bare, flat fcc Cu(211) surface, smallest surface unit cell
functional: r2SCAN meta-GGA
remark: not checked against measurements
interband share of electron reflection: 0.00

non-crystalline In2O3, O atom (bonded to 3 In; 3.05 Å from the defect) at interstitial H (charge -1; as a hydroxyl; nearest metals In at 2.7 Å, In at 2.8 Å, In at 2.9 Å, In at 3.0 Å and In at 3.1 Å)
functional: r2SCAN meta-GGA
remark: such values missed their lab check; a learned potential made the glass; it may ionize in a larger cell; metals trap two of the electrons, and in HSE06 such forms are almost never as stable as charge +1
¹⁷O quadrupole coupling constant (C_Q): 5.60 MHz
asymmetry ηQ of the quadrupole coupling tensor: 0.16

bare Mo(110), reaction [O]* + MoO2(acac)2 → acac* + [O]MoO2(acac) (MoO2(acac)2 = bis(acetylacetonato)dioxomolybdenum) at a full inhibitor layer of acetic acid (bound by AcOH → C2H3O* + O* + ½ H2; 3.9 per nm²), 1.54 nm² cell
functional: r2SCAN+rVV10
remark: not checked against measurements
net reaction energy with reactants and products at infinite separation: 2.74 eV

Al(111)/w-Al0.67Sc0.33N(0001)/Al(111) capacitor in short circuit, 8 cation planes thick, ordered alloy with zigzag chains of the rarer cation, fcc Al strained to fit the film, abrupt single-domain model, with 1/3 O added for each outermost cation at its top interface, polarized away from the top interface, planes counted from the interface that the polarization points away from
functional: r2SCAN+rVV10
remark: not checked against measurements; an electrode reconstructed
plane-resolved DOS at E = EF in cation plane no. 1: 0.0071 per eV per cation
plane-resolved DOS at E = EF in cation plane no. 2: 0.0013 per eV per cation
plane-resolved DOS at E = EF in cation plane no. 3: 0.00013 per eV per cation
plane-resolved DOS at E = EF in cation plane no. 4: 4.9e-05 per eV per cation
plane-resolved DOS at E = EF in cation plane no. 5: 9.8e-05 per eV per cation
plane-resolved DOS at E = EF in cation plane no. 6: 0.00073 per eV per cation

gas-phase ion-pair formation e⁻ + Sn(iPr)(NMe2)3 → Sn(iPr)(NMe2)2⁺ + NMe2⁻ + e⁻
functional: ωB97M-V//ωB97X-D3(BJ)
remark: not checked against measurements
thermochemical onset at 0 K: 8.04 eV

abstraction transition state of ZnCl2(g) + H(g) → ZnCl(g) + HCl(g), along the doublet reaction coordinate
functional: ωB97X-D3(BJ)
Zn-Cl distance (breaking bond): 2.58 Å
Zn-Cl Mayer bond order (breaking bond): 0.45
length of the forming H–Cl bond: 1.56 Å
H–Cl Mayer bond order (forming bond): 0.47

low-density non-crystalline InGaZnO4 (mass density 5.24 g/cm³), O atom (neighbours Ga at 1.87 Å (which has 4 O), In at 2.02 Å (4 O), Zn at 2.17 Å (4 O); 1.84 Å from the defect) at an O vacancy (charge +2; the missing O was bonded to 1 In, 2 Ga and 1 Zn; nearest metals Ga at 1.9 Å, Ga at 2.0 Å, Zn at 2.1 Å, In at 2.5 Å and Zn at 3.7 Å)
functional: LAK with a full core hole on r2SCAN geometries
remark: such values missed their lab check; a learned potential made the glass; includes a lasting rearrangement of the glass
shift in the O K-edge absorption threshold with respect to the same atom without the defect: 0.04 eV
O K-edge XAS centroid shift vs. the same atom in the defect-free structure: -0.28 eV

amorphous In-Ga oxide (In:Ga = 1:1), Ga atom (bonded to 5 O at 1.88 to 2.04 Å) (the lower in coupling of 2 such), defect-free, quenched sample 3
functional: HSE06 on r2SCAN geometries
remark: such values missed their lab check; a learned potential made the glass
⁷¹Ga C_Q: 13.6 MHz